TiTa (space group Cmmm), +3% uniaxial strain along [100], other dimensions held
functional: DFT-PBE
DOS within ~0.2 eV of EF: 1.801 states/eV per atom
mean Fermi speed: 3.491 10⁵ m/s

WP2 (space group C2/m), +1.5% uniaxial strain along [010]
functional: PET-MAD-S 1.6 (machine-learned potential)
strain energy Es: 2.373 meV/atom
uniaxial stress σ (positive in tension): 3.267 GPa

Ni3Cu3Sn2 (space group Amm2)
functional: PW91
computed bandgap: 0.00 eV

NiIBr, sheet
functional: DFT-PBEsol
remark: doubtful
E_vac − E_VBM: 4.90 eV

VN (space group P63/mmc), -1% biaxial strain in the (0001) plane
functional: DFT (r2SCAN)
a-axis lattice constant: 2.721 Å
c: 5.294 Å
ρ: 6.353 g/cc
⟨dNN⟩: 2.054 Å
shortest bond length from V to its first coordination sphere: 2.054 Å
distance from vanadium to the furthest atom in its first coordination sphere: 2.054 Å
experimental value: unstrained VN (Fm-3m): density = 6.1 g/cm³ (300 K)

LiHO (space group Pmc21)
functional: SevenNet-0 (machine-learned potential)
ΔHf: -1.57 eV per atom
experimental value: LiHO (P4/nmm): formation enthalpy = -484.93 kJ/mol (298.15 K)

Cd3Hg3S5Se (space group P3m1)
functional: DFT (r2SCAN)
a-axis lattice constant: 4.214 Å
c: 20.59 Å
ρ: 6.179 g/cc
⟨dNN⟩: 2.568 Å
shortest bond length from S to its first coordination sphere: 2.551 Å
distance from sulfur to the furthest atom in its first coordination sphere: 2.579 Å

WIr3O8 (space group P2/m)
functional: DFT (LDA)
DOS within ~0.4 eV of EF: 0.483 states/eV per atom